Computed values

[r2SCAN + SOC] C₁₃H₂₂N₂O [P1̄]: valence spin splitting = 0.00 meV, valence spin splitting coefficient α = 0.00 eV Å, conduction spin splitting = 0.00 meV, conduction spin splitting coefficient α = 0.00 eV Å
[DFT (r2SCAN)] Cs4CuGe2O7 [P-1]: energy above hull = 11 meV/atom, cohesive energy = 4.17 eV/atom, density = 4.59 g/cm³
[r2SCAN+rVV10 shifted to the HSE06 gap] C₂₈H₃₂MnN₁₀O₈ [P1̄]: refractive index at 589 nm (at 39° from c) = 1.64, refractive index at 589 nm (at 53° from a) = 1.68, refractive index at 589 nm (at 34° from b) = 1.77
[r2SCAN+rVV10] Na4LiBi5 [P4/mmm]: states at the Fermi level = 0.32 per eV per atom
[DFT (r2SCAN)] sodium cobalt vanadium selenide (NaCoVSe₃) [P2₁/m]: states at the Fermi level = 0.27 per eV per atom
[r2SCAN+rVV10] MoTeSe [R3m]: distance to the next valence band = 1.24 eV
[DFT (r2SCAN)] K₃SeF₇ [P4/mbm]: mean Bader charge (K) = 0.91 e, mean Bader charge (Se) = 2.32 e, mean Bader charge (F) = -0.72 e
[DFT (r2SCAN)] thallium bismuth scandium telluride (Tl₃Bi₂ScTe₆) [C2/m]: r2SCAN gap without the coupling = 0.88 eV
[DFT (r2SCAN)] AgAl(SeO₃)₂ [Pna2₁]: mean Bader charge (Ag) = 0.71 e, mean Bader charge (Al) = 2.60 e, mean Bader charge (Se) = 2.09 e, mean Bader charge (O) = -1.25 e
[DFT (r2SCAN)] silver gold antimonide (Ag₂AuSb) [P4/mmm]: interband ε2 (0.5 eV) = 23, interband ε2 (0.75 eV) = 12, interband ε2 (1 eV) = 9.8, interband ε2 (1.25 eV) = 17, interband ε2 (1.5 eV) = 20, interband ε2 (2 eV) = 19
[DFT (r2SCAN)] Tl2Cu2PuS4 [C2/m]: electron density of states mass = 8.3 m_e, effective density of conduction states at 300 K = 6e+20 per cm³, distance to the next conduction band of its spin = 0.05 eV, hole mass = 2.0 m_e, hole density of states mass = 4.4 m_e, effective density of valence states at 300 K = 2.4e+20 per cm³
[DFT (r2SCAN)] MgMn2AlGe2 [P4mm]: interband ε2 (0.5 eV) = 26, interband ε2 (0.75 eV) = 19, interband ε2 (1 eV) = 19, interband ε2 (1.25 eV) = 14, interband ε2 (1.5 eV) = 16, interband ε2 (2 eV) = 23
[DFT (r2SCAN)] La₂Cu₃Ga₂ intermetallic [C2/m]: formation energy = -0.38 eV/atom
[r2SCAN+rVV10] thallium erbium protactinium sulfide (Tl₃Er₃PaS₈) [R3̄m]: electron density of states mass = 3.5 m_e, effective density of conduction states at 300 K = 1.6e+20 per cm³, distance to the next conduction band of its spin = 0.00 eV, hole mass = 38 m_e, hole density of states mass = 13 m_e, effective density of valence states at 300 K = 1.1e+21 per cm³
[r2SCAN+U] nickel manganese oxide (NiMn₂O₆) [P3̄1m]: permittivity at 633 nm (ε1) = 4.7, permittivity at 633 nm (ε2) = 1.8
[DFT (r2SCAN)] Ni2IrPt2 [R-3m]: unscreened plasma energy of free electrons = 6.29 eV, least unscreened plasma energy over polarisations = 3.73 eV, plasmonic quality −ε1/ε2 at 633 nm = 0.84, sunlight absorbed by an opaque piece = 24 %, daylight through a 10 nm film = 17 %, width of hyperbolic range = 0.00 eV